1. zinc blende CoO (F4̄3m): r²SCAN+U formation energy per atom -1.23 eV atom⁻¹ [experiment: CoO (Fm-3m): formation enthalpy = -56.9 kcal/mol (298 K)]
2. ScIn₃S₆ (I4₁/amd): r²SCAN+rVV10 formation energy per atom -1.11 eV atom⁻¹
3. Ta₆O (C2/m): DFT-r2SCAN formation energy per atom -0.62 eV atom⁻¹
4. CsNd3Se4 (P63/mmc): r²SCAN+rVV10 formation energy per atom -2.08 eV atom⁻¹
5. SrNi₂Si₂N (I4/mmm): DFT-r2SCAN formation energy per atom -0.82 eV atom⁻¹
6. Zr₄AsTe₅ (C2/m): DFT-r2SCAN formation energy per atom -1.07 eV atom⁻¹
7. BaNd2S4 (I-42d): r²SCAN+rVV10 formation energy per atom -2.43 eV atom⁻¹
8. Al₁₁Se₁₆ (P4̄m2): DFT-r2SCAN formation energy per atom -0.93 eV atom⁻¹
9. Ca₃MnN₃ (Cmcm): DFT-r2SCAN formation energy per atom -1.04 eV atom⁻¹
10. ordered Ga₀.₈₇₅Al₀.₁₂₅Sb (F4̄3m): DFT-r2SCAN formation energy per atom -0.24 eV atom⁻¹
11. Pt₃Au (R3̄m): DFT-r2SCAN formation energy per atom 0.03 eV atom⁻¹
12. NaSrZrSbO₆ (F4̄3m): DFT-r2SCAN formation energy per atom -2.69 eV atom⁻¹